{"formula": "Ni5ZnGa2", "sg": "#139", "xc": "r²SCAN", "interband imaginary permittivity ε″ at 0.5 eV": 65, "interband imaginary permittivity ε″ at 0.75 eV": 39, "interband imaginary permittivity ε″ at 1 eV": 30, "interband imaginary permittivity ε″ at 1.25 eV": 21, "interband imaginary permittivity ε″ at 1.5 eV": 21, "interband imaginary permittivity ε″ at 2 eV": 15}
{"formula": "IrS4", "sg": "P21/c", "xc": "r2SCAN+rVV10", "interband imaginary permittivity ε″ at 3 eV": 7.0, "interband imaginary permittivity ε″ at 5 eV": 7.0}
{"formula": "V4FeRu3", "sg": "#47", "xc": "r²SCAN", "interband imaginary permittivity ε″ at 0.5 eV": 63, "interband imaginary permittivity ε″ at 0.75 eV": 58, "interband imaginary permittivity ε″ at 1 eV": 43, "interband imaginary permittivity ε″ at 1.25 eV": 36, "interband imaginary permittivity ε″ at 1.5 eV": 32, "interband imaginary permittivity ε″ at 2 eV": 29}
{"formula": "Nb2RuPd", "sg": "P4/mmm", "xc": "r²SCAN", "interband imaginary permittivity ε″ at 3 eV": 19, "interband imaginary permittivity ε″ at 5 eV": 13}
{"formula": "SrLa4Se5", "sg": "#139", "xc": "r2SCAN+rVV10", "interband imaginary permittivity ε″ at 0.5 eV": 36, "interband imaginary permittivity ε″ at 0.75 eV": 8.3, "interband imaginary permittivity ε″ at 1 eV": 4.9, "interband imaginary permittivity ε″ at 1.25 eV": 2.2, "interband imaginary permittivity ε″ at 1.5 eV": 1.6, "interband imaginary permittivity ε″ at 2 eV": 2.3}
{"formula": "TiTa2C2", "sg": "#15", "xc": "r²SCAN", "interband imaginary permittivity ε″ at 3 eV": 12, "interband imaginary permittivity ε″ at 5 eV": 11}
{"formula": "MgPt4ZnGa2", "sg": "#166", "xc": "r²SCAN", "interband imaginary permittivity ε″ at 0.5 eV": 67, "interband imaginary permittivity ε″ at 0.75 eV": 33, "interband imaginary permittivity ε″ at 1 eV": 13, "interband imaginary permittivity ε″ at 1.25 eV": 8.2, "interband imaginary permittivity ε″ at 1.5 eV": 7.0, "interband imaginary permittivity ε″ at 2 eV": 7.4}
{"formula": "Y2TiPt3Si4", "sg": "#115", "xc": "r²SCAN", "interband imaginary permittivity ε″ at 0.5 eV": 36, "interband imaginary permittivity ε″ at 0.75 eV": 33, "interband imaginary permittivity ε″ at 1 eV": 29, "interband imaginary permittivity ε″ at 1.25 eV": 29, "interband imaginary permittivity ε″ at 1.5 eV": 24, "interband imaginary permittivity ε″ at 2 eV": 18}
{"formula": "YbZn2Sb2", "sg": "#164", "xc": "r2SCAN+rVV10", "interband imaginary permittivity ε″ at 0.5 eV": 13, "interband imaginary permittivity ε″ at 0.75 eV": 9.0, "interband imaginary permittivity ε″ at 1 eV": 8.5, "interband imaginary permittivity ε″ at 1.25 eV": 5.4, "interband imaginary permittivity ε″ at 1.5 eV": 4.6, "interband imaginary permittivity ε″ at 2 eV": 7.2}
{"formula": "La8RhAl2", "sg": "#71", "xc": "r²SCAN", "interband imaginary permittivity ε″ at 3 eV": 12, "interband imaginary permittivity ε″ at 5 eV": 6.2}
{"formula": "YTiAl4", "sg": "#216", "xc": "r²SCAN", "interband imaginary permittivity ε″ at 3 eV": 20, "interband imaginary permittivity ε″ at 5 eV": 9.5}
{"formula": "Y8P3Se4S", "sg": "#166", "xc": "r²SCAN", "interband imaginary permittivity ε″ at 0.5 eV": 28, "interband imaginary permittivity ε″ at 0.75 eV": 6.4, "interband imaginary permittivity ε″ at 1 eV": 4.3, "interband imaginary permittivity ε″ at 1.25 eV": 12, "interband imaginary permittivity ε″ at 1.5 eV": 5.3, "interband imaginary permittivity ε″ at 2 eV": 2.2}